First-principles data

PBE+D3(BJ) gives BiSbS3 [Pnma] a lattice constant a of 11.07 Å, a lattice constant b of 3.916 Å, a lattice constant c of 11.01 Å, a density of 5.941 g/cm³, a mean distance to the nearest neighbour of 2.604 Å and a mean spacing of the layers of 5.533 Å.